First-principles data

When orthorhombic cadmium metastannate is calculated with r²SCAN, the K0 is 186 GPa. When CdSnO3 (phase not stated) is measured, the bulk modulus is 185 GPa. When Li₂Si₂O₅ (lithium disilicate) [Pbcn, #60] is calculated with r²SCAN, the K0 is 76 GPa. When Sr3BiN [Pm-3m] is calculated with r2SCAN+rVV10, the K0 is 49 GPa. When PbFCl-type lanthanum fluorosulfide is calculated with r²SCAN, the K0 is 99 GPa.